Calculated properties

According to DFT-r2SCAN, Ni3CuGaGe [P-6m2] has a ρ of 9.00 g/cm^3, an energy relative to the most stable decomposition products of 98 meV atom⁻¹, an E_coh of 4.27 eV/atom and an electronic density of states at the Fermi level N(EF) of 0.50 per eV per atom.
According to r2SCAN+rVV10, Al4O2(BO4)(BO3) [Cmc21] has a ρ of 3.03 g/cm^3, an energy relative to the most stable decomposition products of 39 meV atom⁻¹ and an E_coh of 6.63 eV/atom.
According to r2SCAN+rVV10, tetragonal Li2Pd5AlI4 [I4/mmm] has a ρ of 6.53 g/cm^3, an energy relative to the most stable decomposition products of 22 meV atom⁻¹, an E_coh of 3.63 eV/atom and an electronic density of states at the Fermi level N(EF) of 0.14 per eV per atom.
At the r2SCAN+rVV10 level, monoclinic Cs2NiTeS2 [P21/m] shows a ρ of 4.42 g/cm^3, an energy relative to the most stable decomposition products of 137 meV atom⁻¹ and an E_coh of 3.37 eV/atom.
At the DFT-r2SCAN level, rhombohedral Sc4Zr15N20 [R-3m] shows a ρ of 6.47 g/cm^3, an energy relative to the most stable decomposition products of 72 meV atom⁻¹, an E_coh of 6.98 eV/atom and an electronic density of states at the Fermi level N(EF) of 0.24 per eV per atom.
At the r2SCAN+rVV10 level, hexagonal Li3Pt5 [P-6m2] shows a ρ of 14.80 g/cm^3, an E_coh of 4.87 eV/atom and an electronic density of states at the Fermi level N(EF) of 0.361 per eV per atom.
According to DFT-PBEsol, La3Mg3Ni2Zn [P-62m] has a ρ of 5.59 g/cm^3 and an electronic density of states at the Fermi level N(EF) of 0.71 per eV per atom.
According to r2SCAN+rVV10, cubic HgF2 [Fm-3m] has a ρ of 9.42 g/cm^3 and an E_coh of 2.49 eV/atom. When it is measured, the cohesive energy is 2.25 eV per atom (heats of formation).